Q: What does ωB97M-V/C-PCM//B3LYP-D4 give for the aqueous cleavage of the Si-O bond of Si(OH)3-OSO2OH (a cluster model of SiO2 in sulfuric acid) by H3PO4 (3 additional explicit H₂O, etchant at 1 mol L⁻¹, associative reaction path) (remark: this method missed its lab check; in ωB97M-V/SMD it lies below a neighboring minimum, so is no barrier from that side)?
A: The Gibbs energy of the second transition state relative to the separated reactants (Si-O breaks and H transfer, 25 °C) is 6.1 kJ/mol.

Task: estimate the r²SCAN+rVV10 result for tricarbonyl(1,3-cyclohexadiene)ruthenium adsorbed on Ru(0001), with a full layer of H in fcc hollows (intact molecule, surface coverage 0.99 nm^-2).
Answer: net Bader charge on the adsorbate -0.01 e and work function change on adsorption -0.12 eV